Computed values

Q: What does SCAN0 give for ordered Sn₀.₂₅Ge₀.₇₅Te [#47]?
A: The calculated minimum direct band gap is 0.483 eV.

Q: What does DFT-PBEsol give for LiMoPO [Pmma] (-2.4% biaxial strain in the (100) plane)?
A: The average volume per atom is 13.6 Å³ per atom.

Task: estimate the DFT-PBEsol result for Pt2Cu3Ag2 [R3m].
Answer: D(E) averaged from about 0.2 eV below to about 0.2 eV above E_F 0.358 states/eV per atom

Task: estimate the HSEsol result for HfMn2Zn3 [P4/mmm] (remark: not the ground state).
Answer: average volume per atom 15.9 Å³ per atom

Q: What does BEEF-vdW give for Ge₄SSnTe₄ [#166] (at 0.5 gigapascals)?
A: The calculated minimum direct band gap is 0.269 eV.

Q: What does MN12-SX give for Al₆Si₅ [#167] ([0001] axis strained by +2%, remaining dimensions unchanged)?
A: The calculated minimum direct band gap is 1.208 eV and the hole effective mass (harmonic mean over directions) is 0.392 m_0.

Q: What does DFT-PBEsol give for tungsten mononitride [#62]?
A: The elastic-constant Debye temperature T_D is 585.0 K.

Q: What does hybrid DFT (HSE06) give for In₃Nb₅ [#65] (fixed Hf₅In₃ cell)?
A: The D(E) averaged from about 0.2 eV below to about 0.2 eV above E_F is 0.684 states/eV per atom.